Q: What does rev-vdW-DF2 give for subsurface interstitial N under the Si/Ti-terminated C54-TiSi2(131) surface (axes a < b < c, 1.4 N atoms/nm², most stable site up to 2.15 Å deep)?
A: The largest atomic displacement in the host lattice is 0.93 angstrom and the host-lattice strain energy is 1.22 eV.

Task: estimate the rev-vdW-DF2 result for the surface-bound O atom on a slab of CoSi2(110) with Co and Si in the top layer (4.9 O/nm² adlayer (4 per cell), weakest-bound atom in its most stable position, in the presence of the other adatoms).
Answer: magnitude of the largest host-atom displacement from all O in the simulation cell 0.10 angstrom and lattice distortion energy of the host per cell, induced by all O atoms together 0.23 eV

Q: What does rev-vdW-DF2 give for Pd(111) with P at the transition state for inward diffusion (1.7 P atoms per nm², between the lowest-energy site up to 2.15 Å below the surface and the lowest-energy site 2.15–4.3 Å below it)?
A: The largest atomic displacement in the host lattice is 0.43 angstrom and the host-lattice strain energy is 2.49 eV.

Task: estimate the rev-vdW-DF2 result for an adsorbed P atom on NbSi2(10-12) with Si termination (P at its most stable site, 1.0 atoms/nm²).
Answer: largest atomic displacement in the host lattice 0.61 angstrom and host-lattice strain energy 0.46 eV

Q: What does rev-vdW-DF2 give for atomic N on the Si-terminated TaSi2(10-12) surface (the most weakly bound atom of an adsorbed layer of 4.9 N atoms/nm² (5 per cell), with the others left on the surface, most stable site)?
A: The magnitude of the largest host-atom displacement from all N in the simulation cell is 1.02 angstrom and the lattice distortion energy of the host per cell, induced by all N atoms together is 2.44 eV.

Task: estimate the rev-vdW-DF2 result for the transition state for diffusion of B into the Si-terminated MnP-type RhSi(011) surface (axis setting b < a < c, 1.3 B atoms nm⁻², between the preferred surface site and the preferred site 0 to 2.15 Å below the surface).
Answer: largest atomic displacement in the host lattice 0.64 angstrom and host-lattice strain energy 1.37 eV

Task: estimate the rev-vdW-DF2 result for the transition state for phosphorus diffusion into Si-terminated tetragonal MoSi2(112) (1.2 P atoms per nm², between the lowest-energy site up to 2.15 Å below the surface and the lowest-energy site 2.15–4.3 Å below it) (remark: the saddle leads to a state with a displaced host atom).
Answer: largest atomic displacement in the host lattice 1.40 angstrom and host-lattice strain energy 5.50 eV

Task: estimate the rev-vdW-DF2 result for subsurface interstitial O under the Ni/Si-terminated NiSi(010) surface (axes b < a < c, the most weakly bound atom of an adsorbed layer of 5.2 O atoms/nm² (3 per cell), with the others left on the surface, most stable site up to 2.15 Å deep) (remark: a whole plane shifted sideways, so it may depend on the slab's size; metastable, as a structure with a displaced host atom lies lower).
Answer: magnitude of the largest host-atom displacement from all O in the simulation cell 0.93 angstrom and lattice distortion energy of the host per cell, induced by all O atoms together 1.89 eV

Task: estimate the rev-vdW-DF2 result for W(110) with O at the transition state for inward diffusion (adsorbed oxygen at 10.5 atoms per nm² (6 per cell), only the most loosely bound atom going subsurface, between its most favorable sites on the surface and at most 2.15 Å below it) (remark: the saddle leads to a state with another adatom moved).
Answer: magnitude of the largest host-atom displacement from all O in the simulation cell 0.37 angstrom and lattice distortion energy of the host per cell, induced by all O atoms together 1.60 eV

Q: What does rev-vdW-DF2 give for interstitially dissolved O in the subsurface region of RuAl(110) terminated by Al and Ru (1.3 O nm⁻², minimum-energy site for 2.15 Å ≤ depth ≤ 4.3 Å)?
A: The largest atomic displacement in the host lattice is 0.32 angstrom and the host-lattice strain energy is 1.11 eV.

Q: What does rev-vdW-DF2 give for interstitial F in the subsurface of Al-terminated NiAl(100) (F: 1.5 at./nm², strongest-binding site ≤ 2.15 Å deep)?
A: The largest atomic displacement in the host lattice is 1.18 angstrom and the host-lattice strain energy is 1.36 eV.

Q: What does rev-vdW-DF2 give for Pt(111) with P at the transition state for inward diffusion (between the most stable adsorbed and absorbed (≤ 2.15 Å deep) states of P, at 2.1 atoms/nm²) (remark: the highest saddle may be that of a move along the surface)?
A: The largest atomic displacement in the host lattice is 1.41 angstrom and the host-lattice strain energy is 2.48 eV.

Task: estimate the rev-vdW-DF2 result for the F adatom on the ferromagnetic Co(0001) surface (10.5 F/nm² adlayer (5 per cell), weakest-bound atom in its most stable position, in the presence of the other adatoms) (remark: metastable, as a structure with another adatom moved lies lower).
Answer: magnitude of the largest host-atom displacement from all F in the simulation cell 0.14 angstrom and lattice distortion energy of the host per cell, induced by all F atoms together 0.20 eV

Q: What does rev-vdW-DF2 give for an interstitial fluorine impurity just beneath the (110) face of rhodium (F: 1.6 at./nm², strongest-binding site ≤ 2.15 Å deep) (remark: a host atom moved far off its site)?
A: The largest atomic displacement in the host lattice is 1.34 angstrom and the host-lattice strain energy is 2.28 eV.

Q: What does rev-vdW-DF2 give for interstitial F in the subsurface of Si-terminated NiSi2(111) (F coverage 5.9 atoms/nm² (3 per cell), most weakly bound atom at its most stable subsurface site within 2.58 Å of the surface, the rest staying adsorbed)?
A: The magnitude of the largest host-atom displacement from all F in the simulation cell is 0.91 angstrom and the lattice distortion energy of the host per cell, induced by all F atoms together is 2.28 eV.

Task: estimate the rev-vdW-DF2 result for the transition state for diffusion of O into the Si-terminated PtSi(011) surface (axes b < a < c, 1.3 O atoms/nm², between its most stable site on the surface and that up to 2.37 Å deep) (remark: the saddle leads to a state with a displaced host atom).
Answer: largest atomic displacement in the host lattice 1.04 angstrom and host-lattice strain energy 2.76 eV

Q: What does rev-vdW-DF2 give for subsurface O interstitial in Ru/Si-terminated RuSi(110) with the CsCl structure (O coverage 9.6 atoms/nm² (7 per cell), most weakly bound atom at its most stable site 2.15–4.3 Å below the surface, the rest staying adsorbed) (remark: the layer reconstructs the surface, and other reconstructions may be lower; a whole plane shifted sideways, so it may depend on the slab's size)?
A: The magnitude of the largest host-atom displacement from all O in the simulation cell is 1.29 angstrom and the lattice distortion energy of the host per cell, induced by all O atoms together is 5.59 eV.

Q: What does rev-vdW-DF2 give for interstitial F in the subsurface of Si-terminated ZrSi2(021) (axes c < a < b, the most weakly bound atom of an adsorbed layer of 4.9 F atoms/nm² (3 per cell), with the others left on the surface, most stable site 2.58 to 5.16 Å deep)?
A: The magnitude of the largest host-atom displacement from all F in the simulation cell is 0.86 angstrom and the lattice distortion energy of the host per cell, induced by all F atoms together is 2.00 eV.

Task: estimate the rev-vdW-DF2 result for interstitial B in the subsurface region of the Ni-terminated δ-Ni2Si (100) surface (b<a<c axes, B at 1.9 atoms per nm², lowest-energy site in the 2.15–4.3 Å depth range) (remark: a host atom moved far off its site; metastable, as a structure with a displaced host atom lies lower).
Answer: largest atomic displacement in the host lattice 1.42 angstrom and host-lattice strain energy 1.16 eV

Task: estimate the rev-vdW-DF2 result for H* on Mo(100) (H at its most stable site, 1.3 atoms/nm²).
Answer: largest atomic displacement in the host lattice 0.41 angstrom and host-lattice strain energy 0.07 eV

Q: What does rev-vdW-DF2 give for the transition state for diffusion of Si into the N-terminated ε-TaN(10-11) surface (1.2 Si atoms/nm², between its most stable site on the surface and that 2.15 to 4.3 Å deep) (remark: the saddle leads to a state with a displaced host atom)?
A: The largest atomic displacement in the host lattice is 1.91 angstrom and the host-lattice strain energy is 7.73 eV.